Relaxed structures from a DFT study of Re on Ti's site at the I2 stacking fault on (0001) in Ti (P63/mmc)

They can include metastable forms and reference structures, such as a clean host or a free molecule. Learned potentials proposed many of the starting structures, and made any amorphous part.

A guest at one site (ReTi119), relaxed in r2SCAN:
120
Lattice="8.8077 -5.0851 0 0 10.1703 0 -1.468 -0.8475 23.2781" pbc="T T T"
Ti 7.346 -0.867 2.241
Ti 2.922 6.796 2.241
Ti 5.849 -3.377 2.282
Ti 1.444 -0.785 2.279
Ti 4.382 -0.845 2.272
Ti 0.042 1.644 2.279
Ti 2.983 1.723 2.3
Ti 5.879 1.703 2.283
Ti 1.459 4.218 2.272
Ti 4.413 4.241 2.283
Ti 7.366 4.253 2.253
Ti 0 6.755 2.282
Ti 4.395 -2.548 4.589
Ti 7.347 -2.538 4.571
Ti 0.003 0.002 4.585
Ti 2.939 0.007 4.593
Ti 5.876 -0.009 4.568
Ti 1.475 2.542 4.593
Ti 4.408 2.545 4.61
Ti 7.342 2.548 4.59
Ti -0.009 5.081 4.589
Ti 2.93 5.094 4.568
Ti 5.877 5.085 4.59
Ti 1.475 7.632 4.571
Ti 5.882 -3.391 6.921
Ti 1.479 -0.856 6.927
Ti 7.334 -0.852 6.917
Ti 4.407 -0.839 6.92
Ti -0.002 1.71 6.927
Ti 2.928 1.691 6.932
Ti 5.882 1.689 6.92
Ti 1.477 4.237 6.92
Ti 7.328 4.231 6.928
Ti 4.403 4.251 6.92
Ti 0.004 6.79 6.921
Ti 2.928 6.778 6.917
Ti 0.003 0.002 9.248
Ti 4.406 -2.541 9.255
Ti 7.34 -2.541 9.264
Ti 2.937 0 9.267
Ti 5.872 0.001 9.261
Ti 1.469 2.544 9.267
Ti 4.407 2.545 9.258
Ti 7.342 2.545 9.264
Ti 0.002 5.087 9.255
Ti 2.937 5.086 9.261
Ti 5.875 5.086 9.264
Ti 1.469 7.628 9.264
Ti 7.345 -4.237 11.61
Ti 2.942 -1.695 11.613
Ti 5.875 -1.692 11.613
Ti 7.345 0.848 11.609
Ti 1.471 0.85 11.611
Ti 4.407 0.852 11.613
Ti 0.003 3.396 11.613
Ti 2.941 3.392 11.613
Ti 5.875 3.392 11.611
Ti 1.472 5.934 11.613
Ti 4.407 5.938 11.609
Ti 0.003 8.481 11.61
Ti 5.875 -3.389 13.95
Ti 1.473 -0.848 13.948
Ti 0.002 1.7 13.948
Ti 5.878 1.696 13.95
Ti 4.407 4.244 13.95
Ti 0.002 6.783 13.95
Ti 4.406 -0.844 13.954
Ti 7.344 -0.843 13.955
Ti 2.944 1.7 13.953
Ti 1.471 4.239 13.954
Ti 7.347 4.242 13.957
Ti 2.942 6.783 13.955
Ti 7.34 -4.227 16.281
Ti 2.943 -1.688 16.288
Ti 5.872 -1.696 16.289
Ti 1.467 0.847 16.272
Ti 4.415 0.844 16.288
Ti 7.347 0.855 16.286
Ti 0.009 3.393 16.288
Ti 2.938 3.402 16.288
Ti 5.868 3.388 16.278
Ti 1.467 5.934 16.289
Ti 4.414 5.936 16.286
Ti 0.009 8.471 16.281
Ti 5.882 -3.383 18.616
Ti 4.412 -0.854 18.62
Ti 7.332 -0.85 18.602
Ti 1.473 -0.837 18.593
Ti 0.011 1.695 18.593
Ti 2.941 1.699 18.58
Ti 5.877 1.704 18.598
Ti 1.466 4.248 18.62
Ti 4.414 4.238 18.598
Ti 7.345 4.241 18.605
Ti 0.01 6.786 18.616
Ti 2.929 6.776 18.602
Ti 7.386 -4.287 20.917
Ti 2.916 -1.69 20.926
Ti 7.341 0.824 20.915
Ti 1.518 0.877 20.897
Ti 4.414 0.857 20.916
Ti -0.006 3.371 20.926
Ti 2.949 3.395 20.916
Ti 4.384 5.946 20.915
Ti -0.02 8.54 20.917
Ti 5.878 -1.714 20.957
Ti 5.905 3.41 20.95
Ti 1.455 5.948 20.957
Ti 5.908 -3.502 23.234
Ti 2.946 -3.369 23.235
Ti 4.378 -0.851 23.235
Ti 1.415 -0.804 23.234
Ti 0.011 1.628 23.234
Ti 2.943 1.7 23.236
Ti 5.853 1.66 23.237
Re 7.128 4.116 23.242
Ti -1.445 4.237 23.235
Ti 1.452 4.218 23.235
Ti 4.364 4.24 23.237
Ti -0.08 6.868 23.234

A guest at one site (ReTi119), relaxed in r2SCAN:
120
Lattice="8.8077 -5.0851 0 0 10.1703 0 -1.468 -0.8475 23.2781" pbc="T T T"
Ti 5.895 -3.386 2.28
Ti 7.331 -0.868 2.281
Ti 1.454 -0.782 2.281
Ti 4.37 -0.74 2.279
Ti 0.05 1.651 2.281
Ti 5.909 1.689 2.278
Re 3.136 1.811 2.275
Ti 1.544 4.155 2.279
Ti 7.328 4.232 2.281
Ti 4.417 4.274 2.278
Ti 0.015 6.799 2.28
Ti 2.914 6.784 2.281
Ti 4.397 -2.523 4.558
Ti 7.356 -2.549 4.587
Ti -0.049 -0.028 4.613
Ti 2.893 0.046 4.591
Ti 5.888 -0.013 4.597
Ti 1.486 2.483 4.591
Ti 4.375 2.526 4.558
Ti 7.327 2.535 4.596
Ti 0.013 5.07 4.558
Ti 2.932 5.107 4.597
Ti 5.858 5.078 4.596
Ti 1.47 7.646 4.587
Ti 5.863 -3.383 6.904
Ti 4.392 -0.854 6.907
Ti 1.457 -0.846 6.927
Ti 7.344 -0.843 6.915
Ti -0.005 1.686 6.927
Ti 2.929 1.692 6.908
Ti 5.861 1.696 6.923
Ti 1.456 4.231 6.907
Ti 4.399 4.229 6.923
Ti 7.335 4.235 6.934
Ti 0.001 6.77 6.904
Ti 2.942 6.782 6.915
Ti 4.399 -2.545 9.256
Ti 7.334 -2.545 9.257
Ti -0.003 -0.001 9.271
Ti 2.934 -0.008 9.266
Ti 5.865 -0.003 9.258
Ti 1.46 2.545 9.266
Ti 4.405 2.544 9.267
Ti 7.339 2.538 9.257
Ti -0.004 5.083 9.256
Ti 2.93 5.081 9.258
Ti 5.867 5.087 9.257
Ti 1.463 7.625 9.257
Ti 7.337 -4.236 11.612
Ti 2.932 -1.696 11.611
Ti 5.868 -1.696 11.603
Ti 1.467 0.848 11.609
Ti 4.403 0.847 11.61
Ti 7.336 0.846 11.61
Ti -0.003 3.388 11.611
Ti 2.934 3.39 11.61
Ti 5.871 3.39 11.606
Ti 1.465 5.93 11.603
Ti 4.4 5.931 11.61
Ti -0.001 8.473 11.612
Ti 5.868 -3.384 13.949
Ti 4.407 -0.852 13.948
Ti 7.331 -0.851 13.95
Ti 2.93 1.692 13.949
Ti 1.465 4.243 13.948
Ti 7.334 4.235 13.95
Ti 0.003 6.775 13.949
Ti 2.928 6.775 13.95
Ti 1.467 -0.843 13.95
Ti 0.003 1.692 13.95
Ti 5.871 1.7 13.95
Ti 4.408 4.235 13.95
Ti 7.336 -4.236 16.278
Ti 2.935 -1.696 16.281
Ti 5.869 -1.696 16.291
Ti 1.464 0.846 16.295
Ti 4.403 0.845 16.279
Ti 7.338 0.848 16.283
Ti -0.001 3.391 16.281
Ti 2.933 3.391 16.279
Ti 5.867 3.388 16.289
Ti 1.466 5.931 16.291
Ti 4.403 5.932 16.283
Ti 0 8.472 16.278
Ti 5.867 -3.399 18.602
Ti 1.468 -0.861 18.595
Ti 4.392 -0.847 18.6
Ti 7.346 -0.845 18.603
Ti -0.011 1.703 18.595
Ti 2.945 1.701 18.592
Ti 5.871 1.682 18.602
Ti 1.463 4.228 18.6
Ti 4.392 4.245 18.602
Ti 7.346 4.242 18.588
Ti -0.01 6.781 18.602
Ti 2.941 6.785 18.603
Ti 7.336 -4.245 20.92
Ti 2.927 -1.7 20.941
Ti 5.879 -1.69 20.922
Ti 1.464 0.846 20.926
Ti 4.396 0.849 20.923
Ti 7.344 0.839 20.945
Ti -0.009 3.385 20.941
Ti 2.933 3.384 20.923
Ti 5.868 3.388 20.902
Ti 1.476 5.937 20.922
Ti 4.398 5.941 20.945
Ti -0.009 8.476 20.92
Ti 5.892 -3.391 23.243
Ti 4.428 -0.862 23.231
Ti 1.425 -0.794 23.239
Ti 0.024 1.632 23.239
Ti 5.86 1.693 23.233
Ti 4.396 4.23 23.233
Ti 7.289 4.209 23.215
Ti 1.467 4.266 23.231
Ti 0.009 6.799 23.243
Ti 2.928 -3.372 23.271
Ti 2.904 1.677 23.267
Ti -1.457 4.222 23.271

A guest at one site (ReTi119), relaxed in r2SCAN:
120
Lattice="8.8077 -5.0851 0 0 10.1703 0 -1.468 -0.8475 23.2781" pbc="T T T"
Ti 5.851 -3.377 2.277
Ti 7.344 -0.865 2.31
Ti 1.442 -0.787 2.278
Ti 4.383 -0.845 2.29
Ti 0.039 1.643 2.278
Ti 2.984 1.723 2.255
Ti 5.88 1.702 2.28
Ti 1.46 4.219 2.29
Ti 4.413 4.242 2.28
Ti 7.368 4.254 2.298
Ti 0 6.756 2.277
Ti 2.923 6.793 2.31
Ti 7.367 -2.64 4.594
Ti 4.403 -2.526 4.592
Re -0.203 -0.117 4.581
Ti 2.881 0.045 4.596
Ti 5.85 -0.008 4.595
Ti 1.479 2.474 4.596
Ti 4.405 2.544 4.593
Ti 7.324 2.514 4.596
Ti 0.013 5.077 4.592
Ti 2.918 5.071 4.595
Ti 5.839 5.087 4.596
Ti 1.397 7.701 4.594
Ti 5.848 -3.376 6.921
Ti 7.349 -0.863 6.894
Ti 1.442 -0.785 6.912
Ti 4.382 -0.847 6.913
Ti 0.041 1.642 6.912
Ti 2.983 1.723 6.95
Ti 5.88 1.709 6.924
Ti 1.457 4.219 6.913
Ti 4.419 4.238 6.924
Ti 7.372 4.257 6.891
Ti 0 6.753 6.921
Ti 2.927 6.797 6.894
Ti 7.348 -2.541 9.241
Ti 0.009 0.006 9.246
Ti 5.868 -0.005 9.233
Ti 2.929 5.085 9.233
Ti 1.473 7.635 9.241
Ti 4.401 -2.548 9.254
Ti 2.936 -0.002 9.265
Ti 1.466 2.545 9.265
Ti 4.413 2.548 9.279
Ti 7.342 2.555 9.263
Ti -0.006 5.086 9.254
Ti 5.883 5.082 9.263
Ti 7.34 -4.231 11.607
Ti 2.935 -1.694 11.604
Ti 5.874 -1.694 11.597
Ti 4.412 0.846 11.609
Ti 7.337 0.849 11.601
Ti 1.477 0.853 11.619
Ti 0 3.39 11.604
Ti 2.939 3.398 11.609
Ti 5.881 3.396 11.617
Ti 1.469 5.935 11.597
Ti 4.403 5.93 11.601
Ti 0.006 8.473 11.607
Ti 5.872 -3.39 13.942
Ti 1.473 -0.849 13.947
Ti 4.405 -0.847 13.945
Ti 7.341 -0.846 13.941
Ti 0.001 1.701 13.947
Ti 2.944 1.7 13.947
Ti 5.877 1.695 13.948
Ti 1.468 4.239 13.945
Ti 4.406 4.243 13.948
Ti 7.349 4.243 13.945
Ti 0 6.781 13.942
Ti 2.938 6.781 13.941
Ti 7.341 -4.239 16.281
Ti 2.939 -1.697 16.28
Ti 5.878 -1.691 16.277
Ti 4.403 0.85 16.281
Ti 7.343 0.845 16.279
Ti 1.473 0.851 16.278
Ti -0.001 3.395 16.28
Ti 2.937 3.389 16.281
Ti 5.877 3.394 16.277
Ti 1.474 5.937 16.277
Ti 4.403 5.938 16.279
Ti -0.001 8.478 16.281
Ti 5.872 -3.386 18.593
Ti 1.471 -0.845 18.591
Ti 4.407 -0.847 18.596
Ti 7.339 -0.847 18.601
Ti 0.003 1.698 18.591
Ti 2.938 1.697 18.6
Ti 5.875 1.698 18.592
Ti 1.469 4.241 18.596
Ti 4.407 4.24 18.592
Ti 7.341 4.239 18.604
Ti 0.003 6.779 18.593
Ti 2.936 6.781 18.601
Ti 7.339 -4.225 20.914
Ti 2.94 -1.688 20.922
Ti 5.868 -1.698 20.927
Ti 1.463 0.845 20.913
Ti 4.414 0.842 20.922
Ti 7.345 0.856 20.919
Ti 0.008 3.391 20.922
Ti 2.935 3.402 20.922
Ti 5.863 3.386 20.915
Ti 1.463 5.931 20.927
Ti 4.413 5.933 20.919
Ti 0.01 8.469 20.914
Ti -1.461 -0.843 23.242
Ti 1.471 -0.843 23.236
Ti 7.335 -0.849 23.239
Ti 0.005 1.696 23.236
Ti 2.944 1.7 23.221
Ti 5.875 1.697 23.238
Ti 4.407 4.24 23.238
Ti 2.932 6.777 23.239
Ti 5.879 -3.388 23.254
Ti 4.405 -0.853 23.258
Ti 1.464 4.242 23.258
Ti 0.005 6.787 23.254

A guest at one site (ReTi119), relaxed in r2SCAN:
120
Lattice="8.8077 -5.0851 0 0 10.1703 0 -1.468 -0.8475 23.2781" pbc="T T T"
Ti 5.865 -3.383 2.309
Ti 4.395 -0.854 2.304
Ti 1.457 -0.849 2.283
Ti 7.348 -0.844 2.276
Ti -0.006 1.685 2.283
Ti 2.93 1.691 2.272
Ti 5.866 1.693 2.285
Ti 1.458 4.232 2.304
Ti 4.4 4.233 2.285
Ti 7.334 4.233 2.257
Ti 0.003 6.769 2.309
Ti 2.943 6.785 2.276
Ti 4.388 -2.53 4.633
Ti 7.358 -2.537 4.6
Ti -0.054 -0.032 4.574
Ti 5.902 -0.019 4.588
Ti 2.894 0.057 4.595
Ti 1.497 2.477 4.595
Ti 4.366 2.52 4.615
Ti 7.329 2.548 4.593
Ti 0.003 5.064 4.633
Ti 2.935 5.12 4.588
Ti 5.872 5.072 4.593
Ti 1.482 7.639 4.6
Ti 5.897 -3.387 6.92
Ti 7.326 -0.872 6.934
Ti 1.461 -0.786 6.922
Ti 4.361 -0.721 6.911
Ti 0.05 1.657 6.922
Ti 5.903 1.695 6.912
Re 3.141 1.813 6.926
Ti 1.557 4.136 6.911
Ti 7.341 4.238 6.937
Ti 4.42 4.264 6.912
Ti 0.016 6.799 6.92
Ti 2.908 6.779 6.934
Ti 4.398 -2.506 9.224
Ti 4.401 2.54 9.205
Ti 0.029 5.061 9.224
Ti 7.348 -2.562 9.262
Ti -0.035 -0.021 9.292
Ti 2.892 0.013 9.258
Ti 5.886 -0.018 9.264
Ti 1.458 2.497 9.258
Ti 7.319 2.522 9.27
Ti 2.928 5.106 9.264
Ti 5.845 5.077 9.27
Ti 1.455 7.644 9.262
Ti 7.328 -4.239 11.622
Ti 2.926 -1.69 11.584
Ti 5.859 -1.705 11.617
Ti 1.457 0.841 11.622
Ti 4.394 0.848 11.571
Ti 7.338 0.831 11.602
Ti 0 3.378 11.584
Ti 2.932 3.38 11.571
Ti 5.86 3.383 11.612
Ti 1.453 5.926 11.617
Ti 4.389 5.938 11.602
Ti -0.006 8.465 11.622
Ti 7.347 -0.851 13.945
Ti 4.384 -0.842 13.939
Ti 2.946 1.7 13.939
Ti 5.866 1.673 13.938
Ti 1.463 4.217 13.939
Ti 4.382 4.243 13.938
Ti 2.937 6.787 13.945
Ti 5.858 -3.406 13.954
Ti 1.463 -0.866 13.952
Ti -0.018 1.699 13.952
Ti 7.34 4.237 13.954
Ti -0.02 6.776 13.954
Ti 7.332 -4.242 16.287
Ti 2.932 -1.701 16.281
Ti 5.866 -1.698 16.267
Ti 1.463 0.844 16.268
Ti 4.396 0.843 16.279
Ti 7.331 0.842 16.285
Ti -0.007 3.389 16.281
Ti 2.928 3.384 16.279
Ti 5.863 3.384 16.264
Ti 1.463 5.928 16.267
Ti 4.395 5.927 16.285
Ti -0.007 8.47 16.287
Ti 5.864 -3.382 18.595
Ti 4.409 -0.857 18.592
Ti 7.323 -0.858 18.597
Ti 1.463 -0.839 18.593
Ti 0.005 1.686 18.593
Ti 2.92 1.685 18.593
Ti 5.866 1.702 18.593
Ti 1.463 4.245 18.592
Ti 4.407 4.228 18.593
Ti 7.323 4.227 18.595
Ti 0.004 6.768 18.595
Ti 2.919 6.77 18.597
Ti 7.334 -4.238 20.911
Ti 2.932 -1.698 20.914
Ti 5.865 -1.699 20.933
Ti 1.461 0.843 20.935
Ti 4.4 0.842 20.912
Ti 7.335 0.845 20.917
Ti -0.003 3.387 20.914
Ti 2.93 3.388 20.912
Ti 5.863 3.385 20.93
Ti 1.462 5.928 20.933
Ti 4.4 5.928 20.917
Ti -0.002 8.469 20.911
Ti 2.944 -3.385 23.241
Ti 5.865 -3.407 23.24
Ti 1.467 -0.869 23.235
Ti -1.458 -0.842 23.226
Ti 4.385 -0.846 23.238
Ti -0.019 1.704 23.235
Ti 2.949 1.702 23.231
Ti 5.87 1.673 23.241
Ti -1.458 4.241 23.241
Ti 1.461 4.219 23.238
Ti 4.385 4.246 23.241
Ti -0.018 6.782 23.24

A guest at one site (ReTi119), relaxed in r2SCAN:
120
Lattice="8.8077 -5.0851 0 0 10.1703 0 -1.468 -0.8475 23.2781" pbc="T T T"
Ti 5.887 -3.403 2.284
Ti 1.482 -0.86 2.283
Ti 7.318 -0.861 2.293
Ti 4.4 -0.828 2.292
Ti -0.004 1.714 2.283
Ti 2.913 1.682 2.286
Ti 5.887 1.683 2.291
Ti 1.482 4.225 2.292
Ti 7.319 4.226 2.284
Ti 4.401 4.257 2.291
Ti -0.004 6.8 2.284
Ti 2.913 6.768 2.293
Ti 4.402 -2.546 4.581
Ti 7.342 -2.549 4.618
Ti -0.003 -0.002 4.603
Ti 2.925 -0.008 4.619
Ti 5.866 -0.002 4.625
Ti 1.456 2.538 4.619
Ti 4.397 2.539 4.58
Ti 7.335 2.546 4.617
Ti -0.004 5.086 4.581
Ti 2.931 5.082 4.625
Ti 5.872 5.079 4.617
Ti 1.463 7.633 4.618
Ti 5.824 -3.368 6.922
Ti 4.383 -0.875 6.943
Ti 7.363 -0.85 6.941
Ti 2.972 1.716 6.921
Ti 5.852 1.717 6.94
Ti 1.434 4.234 6.943
Ti 4.413 4.209 6.94
Ti -0.005 6.728 6.922
Ti 2.945 6.802 6.941
Ti 1.401 -0.815 6.96
Ti -0.006 1.621 6.96
Ti 7.397 4.271 6.957
Ti 7.34 -2.541 9.248
Ti 2.925 -0.009 9.249
Ti 1.455 2.538 9.249
Ti 7.33 2.546 9.246
Ti 5.87 5.076 9.246
Ti 1.469 7.628 9.248
Ti 4.409 -2.551 9.289
Re -0.007 -0.004 9.263
Ti 5.867 -0.002 9.254
Ti 4.387 2.533 9.288
Ti -0.005 5.094 9.289
Ti 2.931 5.082 9.254
Ti 7.358 -4.248 11.542
Ti 1.453 0.839 11.549
Ti 0 8.496 11.542
Ti 2.961 -1.711 11.628
Ti 5.902 -1.702 11.602
Ti 4.38 0.827 11.602
Ti 7.333 0.878 11.601
Ti -0.001 3.42 11.628
Ti 2.906 3.38 11.602
Ti 5.848 3.376 11.624
Ti 4.426 5.912 11.601
Ti 1.477 5.963 11.602
Ti 5.89 -3.4 13.924
Ti 1.461 -0.843 13.908
Ti 0 1.687 13.908
Ti 2.917 1.685 13.928
Ti 7.346 4.242 13.908
Ti 0 6.801 13.924
Ti 4.41 -0.854 13.952
Ti 7.341 -0.838 13.955
Ti 5.862 1.693 13.951
Ti 1.465 4.247 13.952
Ti 4.397 4.231 13.951
Ti 2.945 6.777 13.955
Ti 7.341 -4.235 16.268
Ti 2.929 -1.686 16.279
Ti 5.865 -1.7 16.275
Ti 1.46 0.843 16.269
Ti 4.406 0.847 16.274
Ti 7.341 0.853 16.274
Ti 0.004 3.38 16.279
Ti 2.936 3.393 16.274
Ti 5.873 3.391 16.279
Ti 1.46 5.93 16.275
Ti 4.409 5.932 16.274
Ti 0.003 8.475 16.268
Ti 5.871 -3.392 18.592
Ti 1.465 -0.848 18.592
Ti 4.401 -0.848 18.597
Ti 7.339 -0.849 18.585
Ti -0.002 1.693 18.592
Ti 2.933 1.694 18.581
Ti 5.87 1.694 18.596
Ti 1.466 4.236 18.597
Ti 4.402 4.237 18.596
Ti 7.34 4.238 18.581
Ti -0.002 6.781 18.592
Ti 2.934 6.78 18.585
Ti 7.337 -4.25 20.918
Ti 2.933 -1.707 20.921
Ti 5.879 -1.691 20.919
Ti 7.338 0.835 20.918
Ti 1.475 0.852 20.916
Ti 4.392 0.852 20.92
Ti -0.012 3.394 20.921
Ti 2.934 3.378 20.92
Ti 5.88 3.395 20.918
Ti 1.475 5.937 20.919
Ti 4.392 5.938 20.918
Ti -0.012 8.479 20.918
Ti 5.869 -3.39 23.232
Ti 1.465 -0.848 23.232
Ti 4.402 -0.85 23.236
Ti -0.002 1.693 23.232
Ti 5.869 1.694 23.232
Ti 1.465 4.237 23.236
Ti 4.402 4.235 23.232
Ti -0.002 6.778 23.232
Ti 7.336 -0.851 23.254
Ti 2.932 1.693 23.253
Ti 7.336 4.236 23.258
Ti 2.931 6.778 23.254
